compound & space group & case & functional & minimum distance between the two cobalt atoms [Å] \\
\hline
CoMg7Ge6O21 & P-1, no. 2 & close pair & r²SCAN & 2.798 \\